DFT results

formula  symmetry  system  theory  Ge–Ge distance for the most elongated Ge–Ge neighbor pair under 17.5% shear strain [Å]  Ge–Ge distance for the most elongated Ge–Ge neighbor pair under 21% shear strain [Å]  Ge–Ge distance for the most elongated Ge–Ge neighbor pair under 24.5% shear strain [Å]  Ge–Ge distance for the most elongated Ge–Ge neighbor pair under 26.2% shear strain [Å]
germanium (Ge)  Fd-3m  ordered alloy with titanium at a site fraction x = 1/16 on the germanium sublattice, F-43m Ge<sub>15</sub>Ti cell, zero net charge, (111)[11-2] shear deformation with all other strains free to relax  r2SCAN  2.524  2.540  2.559  2.569